Rb2KAsF6 in No. 225 (under +2.25% shear between [001] and [110]) was studied in DFT-r2SCAN (remark: doubtful), where its mean electron effective mass equals 1.28 m_e.

Mg4Se3Te in No. 156 was studied in DFT-PBEsol, where its mean electron effective mass equals 0.19 m_e.

Within mBJ, Ba3Ti2PbO9 in No. 38 (at a pressure of 8 GPa) is found to have a mean electron effective mass of 0.45 m_e.

AlB3N3P in No. 25 (at a pressure of 1.5 GPa) was studied in DFT (LDA), where its mean electron effective mass equals 0.41 m_e.

Within AM05, ScInSi2O7 in No. 15 is found to have a mean electron effective mass of 0.47 m_e.

Cd4HgTe5 in Imm2 was studied in DFT-PBEsol, where its mean electron effective mass equals 0.03 m_e.

Sc2Y3B3N8 in No. 6 was studied in DFT (LDA), where its mean electron effective mass equals 0.44 m_e.

Y3NbO7 in No. 65 (at a pressure of 20 GPa) was studied in DFT-PBE (remark: doubtful), where its mean electron effective mass equals 0.92 m_e.

antifluorite lithium telluride (at a pressure of 0.5 GPa) was studied in DFT-PBEsol, where its mean electron effective mass equals 0.34 m_e.

HZO in No. 115 was studied in vdW-DF2, where its mean electron effective mass equals 0.98 m_e.

Within DFT (LDA), ScBa2TaO6 in No. 123 is found to have a mean electron effective mass of 0.54 m_e.

Within DFT-PBEsol, GeSi2O6 in No. 21 (under biaxial strain of +2% in the (100) plane) is found to have a mean electron effective mass of 0.54 m_e.

W3MoO12 in No. 107 (uniaxial [001] strain of -0.8%) was studied in DFT-r2SCAN (remark: doubtful), where its mean electron effective mass equals 0.27 m_e.

w-boron nitride (uniaxial [0001] strain of +3%, laterally clamped) was studied in PBEsol+D3(BJ), where its mean electron effective mass equals 0.42 m_e.

Within DFT-r2SCAN, silver pyrovanadate in No. 164 is found to have a mean electron effective mass of 0.49 m_e.

Within DFT-r2SCAN, LaSbSc2O6 in R32 (at 16 GPa) is found to have a mean electron effective mass of 0.39 m_e.

Within DFT-PBEsol, Ba2ZrTiO6 in No. 25 (at a pressure of 6 GPa) (remark: doubtful) is found to have a mean electron effective mass of 1.18 m_e.

Within GFN1-xTB (tight binding), a sheet of MoSSe (+1.6% uniaxial strain in its plane, at right angles to a shortest lattice vector, other dimensions held) is found to have a mean electron effective mass of 0.56 m_e.

Sc2Al3B3N8 in No. 6 was studied in DFT-r2SCAN (remark: doubtful), where its mean electron effective mass equals 1.45 m_e.

Sn4S7Se in No. 8 was studied in PBE+D3(BJ) (remark: doubtful), where its mean electron effective mass equals 0.38 m_e.

Within PBE+D3, In2GeSiO7 in No. 8 (under biaxial strain of +2.4% in the (001) plane) is found to have a mean electron effective mass of 0.28 m_e.

zinc-blende AlP in F-43m (-0.8% biaxial strain in the (001) plane) was studied in DFT-PBE, where its mean electron effective mass equals 0.33 m_e.

Within PBEsol+D3, cubic cesium thallium trichloride in No. 225 (uniaxial [111] strain of -1.5%) is found to have a mean electron effective mass of 0.20 m_e.

NaAuSe in No. 67 was studied in DFT-PBE, where its mean electron effective mass equals 0.52 m_e.